DFT results

Calculations on wurtzite GaN co-doped with Be (16.7% of cation sites) and Hf (16.7% of cation sites) (unstressed, disorder represented by a single Ga32Be8Hf8N48 quasirandom cell) with r2SCAN+rVV10 yield a mean Born effective charge of Ga (perpendicular to c) of 2.68 e, a mean Born effective charge of Ga (along c) of 2.79 e, a mean Born effective charge of Be (perpendicular to c) of 1.87 e, a mean Born effective charge of Be (along c) of 1.92 e, a mean Born effective charge of Hf (perpendicular to c) of 3.58 e and a mean Born effective charge of Hf (along c) of 4.31 e.